First-principles data

crystal	symmetry	system	theory	remark	result
SnRuSc$_2$	-	thin (110)-oriented layer, thickness: approx. 9 Å, indexing: ordered cell	HSE06 hybrid DFT	-	WF 3.94 eV
HfPt3Pd4	C2/m	Ti substituting for Hf, 1 in 4	r²SCAN+rVV10	doubtful: it includes the strain energy of another functional's geometry	ΔE$_{sub}$ 0.85 eV
Sc$_6$GeSe$_2$S$_3$	C2/m, #12	-	r2SCAN meta-GGA	-	cell length a 6.550 Å; unit-cell parameter b 11.35 Å; cell parameter along the c axis 6.554 Å
Rb$_2$GeBr$_2$I$_2$	I4/mmm, #139	-	TM	-	electron band mass 0.21 m0
CrBaS$_2$(001) slab	P4/nmm, #129	t$_{film}$ = 9.0 Å	DFT (PBEsol)	-	γ$_{surf}$ 0.35 J/m²
La2Ag4ZnAl3	C222	Si substituting for Al (4-fold site), 1 in 9	PET-OMAD-S (machine-learned potential)	-	ΔE$_{sub}$ -0.26 eV
Al$_5$As$_4$Sb	Cm, #8	neutral V$_{\mathrm{Al}}$ (site 5 of 5), 50-site supercell	r2SCAN meta-GGA	doubtful: the moment doesn't fit the electron count, so bands are partly filled on this k-mesh	total spin moment m$_s$ of the cell 0.745 μB; maximum spin magnetic moment on a single atom 0.261 μB
In$_2$Pd$_4$Ti$_3$(10-10) slab	P-3m1, #164	t$_{film}$ = 15.4 Å	WC	doubtful: it includes the strain energy of another functional's geometry	γ$_{surf}$ 1.74 J/m²
SnAg$_2$Se$_3$(010) slab	Fdd2, #43	t$_{film}$ = 12.8 Å	r2SCAN meta-GGA	-	electron affinity (EA) 4.85 eV
CdAt$_2$	R-3m, #166	2D slab, 2 ML	r²SCAN+D3(BJ)	-	electron band mass 0.39 m0
Cu2CoBr4	I-42m	(101) surface, 14.8 Å film	DFT (PBEsol)	-	γ$_{surf}$ 0.12 J/m²
HfFePtAl	F-43m	(110) surface, 6.6 Å film	mBEEF	-	spin polarization ratio near the Fermi energy -26.52 %; maximum spin magnetic moment on a single atom 2.622 μB
CuIr$_2$Zr	P4/mmm, #123	-	r²SCAN+SOC	-	mean density of states in a window of roughly ±0.4 eV centred on E$_F$ 0.679 states/eV per atom
CoCrTi$_2$	P4/mmm, #123	-	DFT (PBEsol)	-	elastic constant C$_{13}$ 121.8 GPa; elastic constant C$_{33}$ 319.0 GPa; elastic constant C$_{44}$ 69.61 GPa; Voigt-Reuss-Hill Poisson ratio ν$_{VRH}$ 0.329; aggregate compressional wave velocity V$_P$ 6.576 km s⁻¹; transverse sound velocity v$_t$ of the polycrystalline aggregate 3.319 km s⁻¹
germanium diselenide	I-42d, #122	Sn$_{\mathrm{Ge}}$, on 1 of 10 sublattice sites	optB88-vdW	doubtful: it includes the strain energy of another functional's geometry	ΔE$_{sub}$ -0.17 eV
TiSe2	Fd-3m	(001) surface, 10.0 Å film	optB88-vdW	-	electron affinity (EA) 5.72 eV
WMoNb$_2$V$_4$Te$_{16}$	Amm2, #38	-	rVV10	-	E$_f$ -0.23 eV/atom
chromium sulfide chloride	P3m1, #156	2D slab, 2 ML	HSE06 hybrid DFT	-	computed bandgap energy 2.42 eV
Ag$_2$BaGeS$_4$(001) slab	I222, #23	t$_{film}$ = 8.0 Å	HLE17	-	VBM depth below vacuum 6.77 eV
NbAu2Ag	-	(110) film, about 8 Å thick, with Li for the outermost Ag	DFT (PBEsol)	-	average nearest-neighbor distance ⟨d$_{NN}$⟩ 2.790 Å; geometric thickness (center to center of the outermost atoms) 6.401 Å; separation between a replacement atom and the closest atom in the rest of the thin film 2.890 Å
Cs$_2$AsTe$_3$	P2$_1$/c, #14	neutral V$_{\mathrm{As}}$, 24-site supercell	DFT (PBEsol)	-	computed maximum bandgap in the neighbourhood of the Fermi energy 0.541 eV; computed ε(lowest unoccupied) − ε(highest occupied) 0.088 eV
Zn$_3$BeSe$_4$(100) slab	I-42m, #121	t$_{film}$ = 8.3 Å	WC	-	electron affinity (EA) 4.90 eV
SnTaS$_2$Se$_2$	P-3m1, #164	Br$_{\mathrm{S}}$, on 1 of 8 sublattice sites	DFT (PBEsol)	doubtful: it includes the strain energy of another functional's geometry	ΔE$_{sub}$ 0.11 eV
RhCuF$_6$	R-3, #148	neutral H$_{\mathrm{i}}$, 32-atom cell, chemical potentials of the pure elements	r²SCAN-L	doubtful: it includes the strain energy of another functional's geometry	E$_{form}$ -1.00 eV